At the GGA-PBEsol level, strontium nickel germanide (SrNi2Ge) (P63/mmc) shows a magnetization M of 0.00 μ_B/atom. According to HSE, baddeleyite-type tantalum oxynitride (wavelength: 193) has an index of refraction at λ = 193 nm (HSE06) of 2.63 and a double refraction at 193 nm calculated from HSE06 hybrid-functional bands of 0.319. At the r²SCAN level, TeSe2 (P2/c) shows a G of 6 GPa and a Young's modulus of 15 GPa. According to r2SCAN with the gap of HSE06, with independent particles, GdScO3 (Pnma) has an extinction coefficient k of the film at 193 nm of 0.17 and a film RI at 193 nm of 2.79. At the r²SCAN level, copper niobium oxide (CuNb3O8) (P-1) (temperature: 300) shows a maximum directional lattice thermal conductivity at room temperature from the Boltzmann transport equation with r2SCAN of 6.49 W/(m K), a Tr(κL)/3 of the isotopically pure material at room temperature (BTE, r2SCAN functional) of 4.61 W/(m K), a Γ_4ph/Γ_total of heat-carrying phonons at room temperature (r2SCAN, BTE) of 13.3 %, a Λ50 at room temperature (phonon BTE, r2SCAN) of 5.9 nm, a κL along a at room temperature (BTE, r2SCAN) of 6.02 W/(m K) and a κL along b at room temperature (r2SCAN, phonon BTE) of 6.08 W/(m K). According to r2SCAN+rVV10, Mg2PdAgGeSb (I212121) has a G of 28 GPa and a Young's modulus of 76 GPa. At the r²SCAN level, KPrCd2S4 (P-3m1) shows a calculated density of 4.11 g/cm3 and an energy relative to competing phases of 39 meV/atom. According to HSE, cesium rubidium tin oxide (CsRbSn2O3) (R-3m) has a computed direct band gap of 1.69 eV. At the r²SCAN level, Ti3NbO7N (Cm) shows an average volume per atom of 11.8 A^3/atom. At the r²SCAN level, the (11-20) facet of Sc-Zr-Tc compound Sc3ZrTc8 (P3m1) shows an E_surf of 2.45 J/m^2. According to r2SCAN+rVV10, TlNbO2F2 (P31m) has a magnetization M of 0.00 μ_B/atom. At the r2SCAN+rVV10 level, IrPdPt (P-3m1) shows an avg. imaginary dielectric constant from band-to-band transitions (800–2500 nm) of 89.8, a volume-normalized absorption cross-section of a small spherical particle in water, averaged over λ = 700–1350 nm of 1.6 μm² per μm³ and a volume-normalized absorption cross-section of a small spherical particle in water, averaged over λ = 400–700 nm of 9.2 μm² per μm³. At the r²SCAN level, the (010) facet of orthorhombic beryllium silicon nitride (Pna21) shows an E_surf of 2.57 J/m^2. At the r2SCAN+rVV10 level, the (110) surface of TlGeTe2 (Pbam) shows a work function φ of 4.25 eV. According to r²SCAN, magnesium hafnium nitride (MgHf2N3) (Immm) has a calculated density of 10.46 g/cm3, an energy relative to competing phases of 18 meV/atom, an energy of cohesion of 6.60 eV per atom and a density of states at the Fermi level of 0.18 per eV per atom. At the r2SCAN+rVV10 level, gallium tantalum oxide (Ga2TaO3) (P-31m) shows a computed band gap Eg of 0.00 eV.